HSE06 gives HgP2 (space group R3m, rhombohedral) a theoretical electronic band gap of 0.74 eV.
HSE06 gives AgCuF4 (space group I4/mcm) a theoretical electronic band gap of 1.15 eV.